Calculated properties

Calculations on monoclinic SrPbO2 in P21/m (temperature: 300) with HSE06+D3 yield a highest principal lattice thermal conductivity at 300 K from the Peierls–Boltzmann equation with the HSE06 hybrid functional of 8.18 W/mK, a Tr(κL)/3 of the isotope-pure crystal at 300 K from the phonon Boltzmann equation with HSE06 of 4.54 W/mK, a relative contribution of four-phonon processes to the scattering of heat-carrying modes at 300 K, from the Boltzmann transport equation with HSE06 of 5.0 %, a Λ at κ_cum/κL = 0.5 (HSE06 phonon BTE, 300 K) of 22.6 nm, an aa component of the lattice thermal conductivity tensor at 300 K (phonon Boltzmann equation, DFT-HSE06) of 3.99 W/mK and a κL along b at 300 K (BTE, HSE06) of 8.18 W/mK.

Calculations on monoclinic V5Al2 in C2/m with r²SCAN yield a shear modulus μ of 77 GPa and an elastic modulus (E) of 193 GPa.

Calculations on orthorhombic Er3Ag4Sn4 (121) in Immm with RPBE yield an energy of nitrogen adsorption with the revised Perdew–Burke–Ernzerhof (RPBE) functional of -0.98 eV.

Calculations on monoclinic ScRe2O6 in P21/c with r²SCAN+rVV10 yield a bulk elastic modulus of 254 GPa.